First-principles data

Q: What does r²SCAN give for CsAuH$_4$ (C2/c)?
A: The electron mass (at 6° from c) is 0.63 m_e, the electron mass (at 6° from the normal to the bc plane) is 0.99 m_e and the electron mass (along b) is 1.1 m_e.

Task: estimate the r2SCAN+rVV10 result for ZrInSb (P4/nmm).
Answer: interband ε2 (3 eV) 18 and interband ε2 (5 eV) 9.4

Task: estimate the r²SCAN result for TiVAl$_2$ (P4/mmm).
Answer: electrons per atom (filled shells, Ti 3d) 3.0, band centre from the Fermi level (filled shells, Ti 3d) -1.63 eV, electrons per atom (filled shells, V 3d) 3.9, band centre from the Fermi level (filled shells, V 3d) -1.63 eV, electrons per atom (filled shells, Al 3p) 2.4 and band centre from the Fermi level (filled shells, Al 3p) -3.31 eV

Q: What does r²SCAN give for K3LiIr2O9 (P63/mmc)?
A: The calculated band gap is 0.00 eV.

Q: What does r²SCAN give for NaHoP$_2$O$_7$ (P2$_1$/c) (remark: 4f levels left out)?
A: The energy above hull is 19 meV/atom and the density is 3.96 g/cm³.

Task: estimate the r²SCAN result for Ba$_2$Sr$_2$Y$_2$Cu$_6$O$_{13}$ (Fmm2).
Answer: elastic constant (C44) 37.7 GPa, elastic constant (C55) 26.7 GPa and elastic constant (C66) 82.8 GPa

Q: What does r²SCAN give for CaLa$_3$Al$_8$ (R3m)?
A: The states at the Fermi level is 0.68 per eV per atom.

Q: What does r²SCAN give for La2Ru2Ga (C2/c)?
A: The reflectance (450 nm) is 57 %, the reflectance (550 nm) is 56 %, the reflectance (633 nm) is 55 % and the reflectance (650 nm) is 55 %.

Task: estimate the r²SCAN result for La3Pt5Zn6 (Pmmn).
Answer: electrons per atom (filled shells, La 5d) 2.4, band centre from the Fermi level (filled shells, La 5d) -3.01 eV, electrons per atom (filled shells, La 4f) 0.2, band centre from the Fermi level (filled shells, La 4f) -2.24 eV, electrons per atom (filled shells, Pt 5d) 9.2 and band centre from the Fermi level (filled shells, Pt 5d) -3.37 eV

Task: estimate the r²SCAN result for Ba$_2$AgTaO$_6$ (Fm-3m).
Answer: volume 14.2 Å³ per atom

Task: estimate the r²SCAN result for CsSmW$_2$O$_8$ (P-3m1).
Answer: electron mass (in the ab plane) 0.98 m_e and electron mass (along c) 5.3 m_e

Task: estimate the r²SCAN result for Mg$_3$Ru$_2$PtSn$_3$ (P-62m).
Answer: shear modulus 51.6 GPa, Young's modulus 135 GPa, Poisson ratio 0.31, density 8.60 g/cm³, hydrostatic bulk modulus 115 GPa and universal anisotropy index 0.22

Task: estimate the r2SCAN+rVV10 result for BaAg$_2$Pa$_2$S$_7$ (I4/mmm).
Answer: mean Bader charge (Ag) 0.46 e, mean Bader charge (Ba) 1.58 e, mean Bader charge (Pa) 2.33 e and mean Bader charge (S) -1.02 e

Q: What does r²SCAN give for Sc$_5$NiZn$_4$ (P4/mmm) (remark: metallic, and in good metals electrons carry most of the heat)?
A: The bulk over shear modulus is 1.82, the longitudinal sound speed is 5.48 km/s, the transverse sound speed is 3.09 km/s, the mean sound speed is 3.44 km/s, the Debye temperature is 391 K and the minimum lattice thermal conductivity is 0.95 W/(m K).

Q: What does r²SCAN give for GdCo$_2$In (Pmma)?
A: The plasma frequency is 2.73 eV, the rms Fermi velocity is 3.00 ×10⁵ m/s, the resistivity times mean free path is 21.3 ×10⁻¹⁶ Ω m², the lowest plasma frequency is 1.57 eV, the highest plasma frequency is 3.39 eV and the resistivity times mean free path along best axis is 15.1 ×10⁻¹⁶ Ω m².

Task: estimate the r²SCAN result for YCu$_3$Al$_2$ (P6/mmm).
Answer: colour CIELAB (L*) 71, colour CIELAB (a*) 12, colour CIELAB (b*) 6 and colour CIELAB (C*) 13